Calculated properties

According to SevenNet-0 (machine-learned potential), In2CoSn (F-43m) (remark: without LO-TO splitting) has a highest optical phonon frequency at Γ of 105 cm^-1.

At the DFT-r2SCAN level, CrFe2Al (P4/mmm) (remark: without LO-TO splitting) shows a highest optical phonon frequency at Γ of 401 cm^-1.